Task: estimate the optPBE-vdW result for a neutral Co vacancy in InCoTiS3 (P21/m) (36-atom cell).
Answer: electronic DOS in a window of about ±0.4 eV centered on the Fermi energy 0.433 states/eV per atom, electron spin polarization in an energy window around E<sub>F</sub> -15.61 %, total spin moment per cell 7.209 μB and largest on-site spin moment 1.404 μB

Q: What does optB86b-vdW give for Ta<sub>4</sub>V<sub>3</sub>C<sub>7</sub> (R-3m)?
A: The electronic DOS in a window of about ±0.4 eV centered on the Fermi energy is 0.459 states/eV per atom.

Q: What does DFT (r2SCAN) give for Hf substituting for Sc in Sc2Pd4ZnIn (R-3m) (1 in 8)?
A: The electronic DOS in a window of about ±0.4 eV centered on the Fermi energy is 0.503 states/eV per atom.

Task: estimate the HSE06+D3(BJ) result for Sn4S5SeTe2 (Pm).
Answer: electronic DOS in a window of about ±0.4 eV centered on the Fermi energy 0.127 states/eV per atom

Task: estimate the rVV10 result for La<sub>3</sub>ScI<sub>4</sub>Br<sub>4</sub> (Cm).
Answer: electronic DOS in a window of about ±0.4 eV centered on the Fermi energy 0.828 states/eV per atom, arithmetic mean of the Voigt and Reuss shear moduli 8.35 GPa, polycrystalline Young's modulus (Hill) 21.91 GPa, maximum zone-centre vibrational frequency of the computational cell 204.8 cm-1, formation energy referenced to the P21/m phases of ScIBr and LaIBr 12.92 meV atom⁻¹ and ν<sub>H</sub> 0.311

Q: What does DFT-PBEsol give for neutral W<sub>Ta</sub> in TaNb<sub>2</sub>WC<sub>3</sub> (R3m) (28-atom host supercell)?
A: The electronic DOS in a window of about ±0.4 eV centered on the Fermi energy is 0.430 states/eV per atom.

Q: What does rev-vdW-DF2 give for N<sub>C</sub> (next to 3 Hf and 3 Ti) in ordered Hf<sub>1.5</sub>Ti<sub>0.5</sub>CS (P3m1) (1 out of 8)?
A: The electronic DOS in a window of about ±0.4 eV centered on the Fermi energy is 0.267 states/eV per atom.

Task: estimate the HISS result for neutral Ga<sub>Cu</sub> in Au<sub>4</sub>CuGa<sub>2</sub> (Pbam) (28-atom host supercell).
Answer: electronic DOS in a window of about ±0.4 eV centered on the Fermi energy 0.220 states/eV per atom

Task: estimate the DFT-PBEsol result for the Y-Mn-Fe compound YMn8Fe4 (I4/mmm, No. 139) (remark: doubtful: it relaxed to a cell whose proportions differ from the given one's by over 8%).
Answer: electronic DOS in a window of about ±0.4 eV centered on the Fermi energy 1.323 states/eV per atom, electron spin polarization in an energy window around E<sub>F</sub> 3.61 % and largest on-site spin moment 1.242 μB

Task: estimate the SG4 result for a neutral Hf interstitial in HfZr6In (P4/mmm) (32-atom cell).
Answer: electronic DOS in a window of about ±0.4 eV centered on the Fermi energy 1.149 states/eV per atom

Q: What does DFT-PBEsol give for LaAl<sub>2</sub>SnSi (Cmcm)?
A: The electronic DOS in a window of about ±0.4 eV centered on the Fermi energy is 0.619 states/eV per atom and the maximum zone-centre vibrational frequency of the computational cell is 335.4 cm-1.

Q: What does mBEEF give for Y<sub>6</sub>AsS<sub>5</sub> (C2/m)?
A: The electronic DOS in a window of about ±0.4 eV centered on the Fermi energy is 0.401 states/eV per atom.

Q: What does DFT (LDA) give for neutral Cu<sub>Al</sub> in Cu<sub>7</sub>Al (Fm-3m) (32-atom host supercell)?
A: The electronic DOS in a window of about ±0.4 eV centered on the Fermi energy is 0.288 states/eV per atom.

Q: What does DFT-PBEsol give for Pb<sub>Cd</sub> in NaCl-type CdSe (1 out of 16)?
A: The electronic DOS in a window of about ±0.4 eV centered on the Fermi energy is 0.307 states/eV per atom.

Q: What does r2SCAN-L give for neutral V<sub>Cu</sub> (site 2 of 2) in AgCu<sub>2</sub>I<sub>4</sub> (I-4) (35-atom host supercell)?
A: The electronic DOS in a window of about ±0.4 eV centered on the Fermi energy is 0.908 states/eV per atom.

Task: estimate the DFT (r2SCAN) result for Fe<sub>Cu</sub> in Cu<sub>3</sub>AsS<sub>4</sub> (P-43m) (1 out of 12).
Answer: electronic DOS in a window of about ±0.4 eV centered on the Fermi energy 0.299 states/eV per atom, electron spin polarization in an energy window around E<sub>F</sub> 5.01 %, total spin moment per cell 3.807 μB and largest on-site spin moment 3.261 μB

Q: What does DFT (r2SCAN) give for Pd<sub>3</sub>S<sub>4</sub> (Fd-3m)?
A: The electronic DOS in a window of about ±0.4 eV centered on the Fermi energy is 0.417 states/eV per atom.

Task: estimate the DFT (r2SCAN) result for Pb<sub>Mo</sub> in D019 MoIr<sub>3</sub> (1 out of 6).
Answer: electronic DOS in a window of about ±0.4 eV centered on the Fermi energy 0.531 states/eV per atom

Task: estimate the hybrid DFT (HSE06) result for S<sub>Se</sub> (site 5 of 8) in TaSn<sub>2</sub>PtSe<sub>8</sub> (P3m1) (1 out of 32).
Answer: electronic DOS in a window of about ±0.4 eV centered on the Fermi energy 0.157 states/eV per atom

Task: estimate the OFR2 result for Ag<sub>Mg</sub> (next to 3 Mg, 3 Sn and 8 Y) in Mg<sub>3</sub>Y<sub>4</sub>Sn (R-3m) (1 out of 12).
Answer: electronic DOS in a window of about ±0.4 eV centered on the Fermi energy 0.787 states/eV per atom

Q: What does DFT (LDA) give for Hf<sub>2</sub>Zr<sub>4</sub>Si<sub>3</sub> (Amm2)?
A: The electronic DOS in a window of about ±0.4 eV centered on the Fermi energy is 0.735 states/eV per atom and the formation energy referenced to the P-62m phases of Hf<sub>2</sub>Si and Zr<sub>2</sub>Si is -24.39 meV atom⁻¹.

Q: What does hybrid DFT (HSE06) give for neutral V<sub>Ca</sub> in CaIn<sub>2</sub>Bi (P4/mmm) (32-atom host supercell) (remark: doubtful)?
A: The electronic DOS in a window of about ±0.4 eV centered on the Fermi energy is 0.405 states/eV per atom.

Task: estimate the r2SCAN+rVV10 result for neutral V<sub>In</sub> in Y<sub>10</sub>In<sub>3</sub>Sn<sub>3</sub> (P-62m) (32-atom host supercell).
Answer: electronic DOS in a window of about ±0.4 eV centered on the Fermi energy 0.725 states/eV per atom

Q: What does r2SCAN+SOC give for Ag substituting for Cu (next to 4 Cu, 4 Mg and 4 Pd) in Mg2Pd3Cu3 (Pmmm) (1 in 12)?
A: The electronic DOS in a window of about ±0.4 eV centered on the Fermi energy is 0.234 states/eV per atom.

Task: estimate the LAK result for neutral V<sub>Zn</sub> in FeZn<sub>2</sub>Al<sub>6</sub> (P-62m) (27-atom host supercell).
Answer: electronic DOS in a window of about ±0.4 eV centered on the Fermi energy 0.437 states/eV per atom

Task: estimate the hybrid DFT (HSE06) result for Cr3Se4 (P-1).
Answer: electronic DOS in a window of about ±0.4 eV centered on the Fermi energy 0.093 states/eV per atom and largest on-site spin moment 3.262 μB
As measured, Cr3Se4 (C2/m) has an ordered moment of 3 μB (for Cr, 4.2 K, Cr II site).

Q: What does optB88-vdW give for Ta<sub>Ca</sub> (12-fold site) in Ca<sub>3</sub>Zn<sub>2</sub>Ga<sub>9</sub> (C2/m) (1 out of 6)?
A: The electronic DOS in a window of about ±0.4 eV centered on the Fermi energy is 0.329 states/eV per atom.

Task: estimate the r2SCAN+rVV10 result for Pb substituting for Si in Hf3Si2 (P4/mbm) (1 in 12).
Answer: electronic DOS in a window of about ±0.4 eV centered on the Fermi energy 0.608 states/eV per atom

Q: What does HISS give for TaMoRh8 (Cmmm)?
A: The electronic DOS in a window of about ±0.4 eV centered on the Fermi energy is 0.595 states/eV per atom and the formation energy referenced to the I4/mmm phases of MoRh<sub>4</sub> and TaRh<sub>4</sub> is -25.15 meV atom⁻¹.

Task: estimate the DFT (LDA) result for Zr<sub>2</sub>InSn (P4/mmm).
Answer: electronic DOS in a window of about ±0.4 eV centered on the Fermi energy 0.585 states/eV per atom

Q: What does HSE12s give for neutral V<sub>Se</sub> (next to 1 Al and 1 Ga) in ordered In<sub>0.5</sub>Ga<sub>0.375</sub>Al<sub>0.125</sub>Se (P-42m) (32-atom host supercell)?
A: The electronic DOS in a window of about ±0.4 eV centered on the Fermi energy is 0.110 states/eV per atom.

Q: What does DFT (r2SCAN) give for a neutral W vacancy (site 3 of 3) in W3Mo (I4/mmm) (32-atom cell)?
A: The electronic DOS in a window of about ±0.4 eV centered on the Fermi energy is 0.495 states/eV per atom.